{"formula": "second transition state in the aqueous cleavage of the Si-N bond of Si(OH)3-NHSiH3 (a cluster model of silicon nitride) by water (helped by ethylenediamine)", "case": "3 further explicit waters, etchant at 1 mol/L, associative path; at this point: H transfer", "xc": "B3LYP-D4/C-PCM", "Si-N distance (bond to the leaving group) [Å]": 1.939, "magnitude of the imaginary frequency [cm-1]": 1070}
{"formula": "the sixth transition state in the aqueous cleavage of the Si-N bond of Si(NH2)2-NH in the ring Si(NH2)2NH(SiH2NH)2 (a cluster model of silicon nitride) by acid hydrolysis with H3O⁺", "case": "3 further explicit waters, etchant at 1 mol/L, associative path; at this point: Si-N breaks", "xc": "B3LYP-D4/C-PCM", "Si-N distance (bond to the leaving group) [Å]": 2.459, "magnitude of the imaginary frequency [cm-1]": 151}